r2SCAN meta-GGA predicts that alpha-CuAlCl$_{4}$ has a hole mass in the heaviest direction of 14.56 mₑ, a holes' distance to the next band at their edge of 0.07 eV, an electrons' least distance to the next band, among the states near their edge of 1.23 eV, a holes' least distance to the next band, among the states near their edge of 0.00 eV and a limited density-of-states mass of the electrons in r2SCAN of 0.41 mₑ.
r²SCAN+D4 gives LiSc(CN$_{2}$)$_{2}$ in #10 (remark: without LO-TO splitting) a highest zone-center phonon frequency of 2091 cm-1.
DFT (PBEsol) gives Ni$_{4}$PtGaAs in #123 a logarithmic mean energy of the phonons that couple of 12.9 meV and a product of λ and the phonons' mean square energy of 27 meV².
r2SCAN meta-GGA predicts that NaVO$_{3}$ in #6 has a net magnetic moment of 0.00 μB/atom.
r2SCAN meta-GGA gives CsKHfCl$_{6}$ in #216 a density of 3.44 g/cm³, an energy above competing phases of 12 meV/atom and a cohesive energy of 4.04 eV/atom.
r2SCAN meta-GGA gives SrCu$_{2}$O$_{4}$ in #69 a volume of 13.9 Å³/atom.
DFT (PBEsol) gives AlB2-type TiB2 in P6/mmm a resistivity at 300 K of a square wire 8 nm wide of 31.1 μΩ cm.
r2SCAN meta-GGA predicts that LaBi$_{2}$O$_{6}$ in #162 has a net magnetic moment of 0.00 μB/atom.
r2SCAN meta-GGA predicts that trigonal BaSi$_{2}$ in #164 has a formation energy of -0.42 eV/atom. Experiment gives BaSi2 (Pnma) a formation enthalpy of -36.6 kcal/mol (298 K).
r²SCAN, from the elastic constants gives CsNaZrF$_{6}$ in #216 a longitudinal sound speed of a polycrystal of 3.72 km/s, a shear sound speed of a polycrystal of 2.01 km/s and a Debye temperature from the elastic constants of 251 K.
HSE06+D3 gives NH$_{4}$Hg$_{2}$I$_{3}$ in #111 a calculated band gap of 0.43 eV.
r2SCAN meta-GGA gives Li$_{2}$CuH in #166 a density of 3.25 g/cm³, an energy above competing phases of 78 meV/atom, a cohesive energy of 2.52 eV/atom and a states at Fermi level of 0.17 per eV per atom.